Calculations on CaRh2O6 (P-31m) with PBEsol+SOC yield a density of states within about 0.2 eV of the Fermi level of 0.811 states/eV per atom, a largest spin moment on one atom of 0.473 μB and a largest orbital moment on one atom, in size of 0.012 μB.
Calculations on ordered Mg0.5Cd0.25Zn0.25O (P-4m2, #115) with DFT-LDA yield an energy of formation of -2.22 eV per atom.
With r2SCAN meta-GGA, we obtain for zircon-type LuVO4 (I41/amd, #141) (under uniaxial strain of +2.4% in the [001] direction, other dimensions fixed) a static permittivity of 13.4.
Calculations on AgNa2BiBr6 (R3) with DFT (PBEsol) yield a calculated smallest direct gap of 2.607 eV.
With HSE06 hybrid DFT, we obtain for KBiSn2O6 (P4mm, #99) an energy of formation of -1.49 eV per atom.
Calculations on TiRh4Zn2Ga (P4/mmm, #123) with DFT (PBEsol) yield a resistivity at 300 K of 7.9 μΩ cm.
With HSE06 hybrid DFT, we obtain for ordered Cd0.8Hg0.2Se0.2Te0.8 (I-4, #82) an energy of formation of -0.56 eV per atom.
With DFT (PBEsol), we obtain for AlB2-type BaGa2 a lowest optical phonon at the zone centre (negative if imaginary) of 78.91 cm⁻¹.